* Ga2YLaO6 (space group R32): MACE-MPA-0 (machine-learned potential) formation energy -2.8 eV per atom
* ZrHfSr2O6 (space group I4/m): DFT-PBE (remark: doubtful: it includes the strain energy of another functional's geometry) formation energy -3.3 eV per atom
* BiSbBr6, sheet: DFT-PBEsol formation energy -0.8 eV per atom
* VSeTe (space group P-3m1), P-3m1 order with 25% unlike pairs: PET-OMat-S (machine-learned potential) (remark: doubtful: it includes the strain energy of another functional's geometry) formation energy -0.5 eV per atom
* ZnHgSTe (space group P3m1): DFT (LDA) formation energy -0.4 eV per atom
* CaAu2ZrSe4 (space group I-4m2): MACE-MPA-0 (machine-learned potential) formation energy -0.8 eV per atom
* CrBiLiO4 (space group P4322): PBE+U formation energy -1.9 eV per atom
* Al3ScC3 (space group P-6m2): DFT-r2SCAN formation energy 0.2 eV per atom
* V3TaSi3Ge (space group Pm): DFT-PBEsol (remark: doubtful: the cells may differ in a second way, such as a distortion that only some of them made, so their differences needn't come from the stated change) formation energy -0.3 eV per atom
* TiHf5N6 (space group P-3m1): DFT-PBE formation energy -1.7 eV per atom
* BiSn (space group Cmce): DFT-PBE formation energy 0.1 eV per atom
* Zn3PAs (space group Pmm2): MACE-MPA-0 (machine-learned potential) formation energy -0.1 eV per atom
* WSeTe (space group Pnnm): rev-vdW-DF2 formation energy -0.3 eV per atom
* Ge2ZnH6 (space group I4/mmm): WC (remark: doubtful: it includes the strain energy of another functional's geometry) formation energy 0.4 eV per atom
* GeSiCSn (space group P3m1): LAK (remark: doubtful: it includes the strain energy of another functional's geometry) formation energy 0.4 eV per atom
* Ta3Ti2V2C7 (space group R-3m): DFT-PBE (remark: doubtful: it includes the strain energy of another functional's geometry) formation energy -0.7 eV per atom